TASK on r2SCAN+rVV10 geometries run on zero-bias MIM junction of FE Hf0.5Zr0.5O2(001) (Pca2_1) with Mo(110) on both sides, 8 cation monolayers, chemically ordered alloy, epitaxially strained bcc Mo, ideal abrupt monodomain, nonpolar reference cubic fluorite, Al substituted for the electrode metal in the plane next to the film at the top interface (remark: not checked against measurements; an electrode reconstructed) finished: difference between the polarities in the two interfaces' mean electron barrier (polarized up minus down) = -0.48 eV
TASK on r2SCAN+rVV10 geometries run on orthorhombic (Pca2_1) Hf0.5Zr0.5O2(001) ferroelectric capacitor with N-terminated TiN(111) electrodes at zero bias, 8 cation planes thick, ordered alloy, rock-salt TiN strained to fit the film, abrupt single-domain model, polarization counted from cubic fluorite, with 1/2 O added for each outermost cation at its top interface (remark: not checked against measurements; an electrode reconstructed) finished: difference between the polarities in the two interfaces' mean electron barrier (polarized up minus down) = -1.41 eV
PBEsol on r2SCAN+rVV10 geometries run on shorted MIM capacitor with a wurtzite AlN(0001) dielectric and Pt(111) electrodes, 8 cation planes thick, fcc Pt strained to fit the film, abrupt single-domain model, with 2/3 N added for each outermost cation at its top interface (remark: not checked against measurements; an electrode reconstructed) finished: difference between the polarities in the two interfaces' mean electron barrier (polarized up minus down) = -0.24 eV, energy difference between the polarities (polarized up minus down) = -0.94 J/m²